Calculated properties

crystal; space group; functional; minimum optical phonon frequency ω_min at the Γ point (imaginary modes negative) [cm-1]
CaMgZn2In; I-4m2; DFT (PBEsol); 89.61